DFT results

According to PBEsol on HSE06 geometries, Co on Ga's site in wurtzite GaN [P63mc] (charge -1, spin 3/2, about C3v symmetry, nucleus: Ga with 4 N at 1.95 to 1.97 Å, 5.17 Å from the atom with the most spin) has a ⁶⁹Ga quadrupolar coupling constant C<sub>Q</sub> of 5.47 MHz and a spin-up minus spin-down electron count in the atom's Voronoi cell of 0.001 electrons.